First-principles data

Compound	System	Functional	Remark	log10(R_Mo(110)/R_Si3N4) for uptake at 150 °C	log10(R_Mo(110)/R_Si3N4) for uptake at 250 °C	log10(R_Mo(110)/R_Si3N4) for uptake at 350 °C
bare Mo(110) versus amorphous Si3N4 with 4.3 NH2 and 4.3 NH per nm²	initial uptake of tetrakis(dimethylamido)molybdenum after the inhibitor aniline (100 Pa; a layer with a one-molecule gap in each cell wherever it stays), precursor supplied at 10 Pa	transition-state theory on r2SCAN+rVV10 (no better than guessing on published processes)	this method missed its lab check on sticking probabilities; first steps on ideal surfaces, not a film's selectivity; one patch of a glass that a learned potential made; the reference surface relaxed to a lower form; the slab has a lower form; this approach missed its lab check on selectivity; uptake on Mo(110) may be too high	5.2	4.0	2.9